{"formula": "hexagonal Ru", "sg": "P6₃/mmc, no. 194", "case": "cleavage along a (0001) plane doped with Ti at Ru sites, Γ_Ti = 3.95 nm⁻² (1 per 4 primitive 2D cells), cell charge q = 0, cleaved between atomic planes spaced by 2.13 Å", "xc": "r2SCAN", "remark": "this method missed its lab check", "change in relaxed cleavage energy per titanium atom (energy of segregation from the crystal to the cleaved surface, negative means embrittlement) [eV]": -0.21, "relative shift of the relaxed separation work from the pure-crystal value [%]": -2.4}